## ordered AgI₁.₅Br₀.₅ in P2₁/m
r²SCAN+rVV10 results
theoretical density: 5.74 g/cm³
E_coh per atom: 2.24 eV/atom

## Rh₅Cr in Cmmm
r²SCAN results
B0: 241 GPa

## Al₂InN₃ in Cmc2₁
derived from DFT (r²SCAN) results
r2SCAN mean-field band gap underlying one-shot GW: 2.79 eV

## FeCaB in P4/nmm, (001)-oriented surface
r²SCAN+rVV10 results
surface energy per unit area: 0.7 J/m2

## Ga₃Ti₁₀Sb₃ in P-62m
r²SCAN results
calculated VBM–CBM gap: 0.0 eV

## diphosphorus triselenide in C2/m
r²SCAN+rVV10 results
atomic volume: 23 A^3/atom

## MgAg₂SiTe₄ in I-42m
AFQMC on cohesion (with the RPA's size correction) results
auxiliary-field QMC cohesive energy E_coh: 3.038 eV/atom
relative correlation contribution to the cohesive energy: 49 %

## Pb₂TiZr₃N₂ in P3m1, (10-11)-oriented surface
r²SCAN results
surface energy per unit area: 1.3 J/m2

## RbKSiO3 in C2/m
HSE results
calculated Eg^dir: 5.87 eV

## V₄Sr₄O₁₁ in Pm
HSE results
calculated VBM–CBM gap: 2.0 eV

## MnBa₂TeO₆ in Fm-3m
HSE results
calculated Eg^dir: 2.13 eV

## MgSr₂H₆ in P-3m1
the RPA on a reaction (on r²SCAN's orbitals) results
energy required to liberate one H₂ molecule at the RPA level: 0.88 eV per molecule

## In₂MgCu₂S₅ in Cm
r²SCAN results
atomic volume: 22 A^3/atom

## RbK₂CO₃F in C2
r²SCAN results
theoretical density: 2.98 g/cm³
ΔE vs. competing phases: 8 meV per atom
E_coh per atom: 4.58 eV/atom

## Mo₂Y₂O₇ in I4₁/a
r²SCAN+U results
theoretical density: 5.86 g/cm³
ΔE vs. competing phases: -24 meV per atom

## AsSe₂ in C2
r²SCAN+rVV10 results
total magnetic moment per atom: 0.0 Bohr magnetons per atom